{"compound": "S2 Sn1 Ta1", "space_group": "P6_3/mmc", "method": "PW91", "remark": "doubtful", "density of states within about 0.4 eV of the Fermi level [states/eV per atom]": 0.252}
{"compound": "Ni2 Pd2 Pt2 Si3", "space_group": "Amm2", "method": "SevenNet-l3i5 (machine-learned potential)", "remark": "doubtful: it relaxed to a cell whose proportions differ from the given one's by over 8%", "bulk modulus [GPa]": 186}
{"compound": "Al2PSb", "space_group": "P3m1", "method": "MACE-MPA-0 (machine-learned potential)", "elastic constant C44 [GPa]": 30.69}
{"compound": "rutile GeO2", "space_group": "P4_2/mnm", "system": "(001) face, 5.8 Å thick film", "method": "rigid-ion Morse (force field)", "surface energy [J/m2]": 1.75}
{"compound": "Al1 Cu2 Ni1", "space_group": "F-43m", "system": "(110) face, 4.0 Å thick film", "method": "PBEsol", "density of states within about 0.2 eV of the Fermi level [states/eV per atom]": 0.499}
{"compound": "Bi3 Sb1 Te6", "space_group": "Cm", "system": "sheet, layer number N = 1", "method": "PBEsol+D3", "ionization potential [eV]": 5.14}
{"compound": "N3 Nb1 Ta2", "space_group": "P3", "system": "substitutional Mo impurity at the Nb site (MoNb) (3-fold site), sublattice concentration 1/6", "method": "PBEsol", "substitution energy [eV]": 1.61}
{"compound": "Cr2 Mo1 Si6", "space_group": "C222", "system": "(001) face, 6.4 Å thick film", "method": "PET-OMat-S (machine-learned potential)", "surface energy [J/m2]": 1.75}
{"compound": "Li2GeWO6", "space_group": "R-3", "method": "PET-OMAD-S (machine-learned potential)", "bulk modulus [GPa]": 160}
{"compound": "Ge2 Ir1 Pd2 Pt1 Si2", "space_group": "Pm", "method": "PBEsol", "density of states within about 0.4 eV of the Fermi level [states/eV per atom]": 0.250, "energy of mixing from PtPd3Ge2Si2 and PtIr3Ge2Si2 in the Pm structure [meV/atom]": -11.36}
{"compound": "Ge2 O6 Ti1", "space_group": "C2", "system": "(001) face, 5.9 Å thick film", "method": "PBE", "ionization potential [eV]": 7.78}
{"compound": "GeSb2Se4", "space_group": "R3m", "method": "LDA", "volume [Å³/atom]": 24.3}
{"compound": "Cs4 Hf1 I12 Zr1", "space_group": "R-3m", "method": "HSE06@PBE", "theoretical band gap [eV]": 2.99}
{"compound": "Cd1 Se3 Te1 Zn3", "space_group": "Pmm2", "method": "PBE", "volume [Å³/atom]": 26.5}
{"compound": "Rh3 Ru1", "space_group": "Imm2", "method": "PBE", "density [g/cm³]": 12.16, "mean distance to the nearest neighbour [Å]": 2.674, "lattice constant a [Å]": 2.721, "lattice constant b [Å]": 8.722, "lattice constant c [Å]": 4.716, "mean distance from Ru to its 12 nearest neighbours [Å]": 2.702}
{"compound": "Se1 Zn1", "system": "(10-10) film, approximately 10 Å thick, with Te on the outermost Se sites", "method": "HSE06", "ionization potential [eV]": 5.32}